DFT results

crystal, case, functional, remark, "log10 of the rate constant of crossing the barrier in s⁻¹ (from the adsorbed state, 300 °C)", "log10 of the rate constant of crossing the barrier in s⁻¹ (from the adsorbed state, 400 °C)"
α-cristobalite SiO2(101) with single silanols (one OH per surface Si) at 4.9 per nm², "reaction O-SiHMe(OEt)* + O3 → O-SiMe(OEt)(OOOH)* (oxidant's insertion; following O-H* + SiHMe(OEt)2 → O-SiHMe(OEt)* + EtOH; the grafted Si is bonded to one O of the surface), periodic surface cell, 1.63 nm²", transition-state theory on ωB97M-V//r²SCAN+rVV10, not checked against measurements; one determinant describes ozone poorly, 6.2, 7.0